Simulation summary

* CuInSi (I4mm, #107): LDA near-Fermi-level density of states (DOS, window half-width ≈ 0.2 eV) 0.415 states/eV per atom, average band velocity magnitude at EF 10.22 10⁵ m/s
* WMo (Cmmm), -3.6% biaxial strain in the (001) plane, other dimensions held: PBE near-Fermi-level density of states (DOS, window half-width ≈ 0.2 eV) 0.542 states/eV per atom, strain energy per atom 94.24 meV per atom, mean in-plane stress σ∥ (positive = tensile) -28.10 GPa
* Fe2CoNiB2 (Fmm2, #42): PBE near-Fermi-level density of states (DOS, window half-width ≈ 0.2 eV) 0.926 states/eV per atom, spin polarization near the Fermi level -36.36 %, maximum spin magnetic moment on a single atom 1.929 Bohr magnetons
* lonsdaleite-type elemental tin, -1% equibiaxial strain in (11-20): PBEsol near-Fermi-level density of states (DOS, window half-width ≈ 0.2 eV) 0.050 states/eV per atom, strain energy per atom 1.870 meV per atom, mean in-plane stress σ∥ (positive = tensile) -0.859 GPa
* ZrMg (P4/mmm, #123), fixed PdMg cell: PBEsol near-Fermi-level density of states (DOS, window half-width ≈ 0.2 eV) 0.570 states/eV per atom, average band velocity magnitude at EF 4.413 10⁵ m/s, single-crystal elastic constant C11 245.1 GPa, single-crystal elastic constant C12 150.4 GPa, single-crystal elastic constant C13 214.9 GPa, single-crystal elastic constant C33 178.3 GPa
* MnCo4Ni3 (P-4m2, #115), +1.5% equibiaxial strain in (100): PBEsol near-Fermi-level density of states (DOS, window half-width ≈ 0.2 eV) 0.970 states/eV per atom, spin polarization near the Fermi level -37.82 %, maximum spin magnetic moment on a single atom 3.074 Bohr magnetons, strain energy per atom 3.628 meV per atom, mean in-plane stress σ∥ (positive = tensile) 3.647 GPa
* gallium monosulfide (GaS) (P63/mmc, #194), initial structure: wurtzite: PBEsol near-Fermi-level density of states (DOS, window half-width ≈ 0.2 eV) 0.366 states/eV per atom, average band velocity magnitude at EF 6.551 10⁵ m/s
* LaIr2Si2 (P4/nmm), -1% uniaxial strain along [001]: PBE (remark: doubtful) near-Fermi-level density of states (DOS, window half-width ≈ 0.2 eV) 0.591 states/eV per atom
* NbMoN2I2 (P-6m2, #187): optB88-vdW near-Fermi-level density of states (DOS, window half-width ≈ 0.2 eV) 0.693 states/eV per atom
* CrVAsP (P3m1, #156), at 1.5 GPa: r2SCAN near-Fermi-level density of states (DOS, window half-width ≈ 0.2 eV) 0.521 states/eV per atom, average band velocity magnitude at EF 2.808 10⁵ m/s
* Ru3HgC (Pm-3m, #221), -3% uniaxial deformation along [110]: rev-vdW-DF2 near-Fermi-level density of states (DOS, window half-width ≈ 0.2 eV) 1.324 states/eV per atom
* cupric selenide (CuSe), nanosheet, fixed FeSe cell: PBE near-Fermi-level density of states (DOS, window half-width ≈ 0.2 eV) 0.626 states/eV per atom